Ba2Sr3Pd [Immm], biaxial ε∥ = -0.8%, (001) plane; r²SCAN; theoretical band gap 0.00 eV
HfZr2VN4 [P3m1]; r²SCAN; resistivity ρ at 300 K 100.7 μΩ cm
CuAu-ordered CuInSe2; r²SCAN; ρ 5.677 g/cc; mean distance to the closest neighbouring atom 2.474 angstrom; cell parameter a 4.126 angstrom; unit cell dimension c 5.778 angstrom; shortest Cu–X distance (X any atom) 2.425 angstrom; vs lab value: CuInSe2 (chalcopyrite, I-42d): density 5.65 g/cm³
SrBi2O6 [P-31m], +4.5% biaxial strain in the (10-10) plane; r2SCAN+SOC; strain energy 23.32 meV/atom; direction-averaged in-plane stress σip (positive for tension) 4.957 GPa